DFT results

Task: estimate the r2SCAN result for Ag4BC3 (P-6m2, no. 187).
Answer: enthalpy of formation 0.75 eV/atom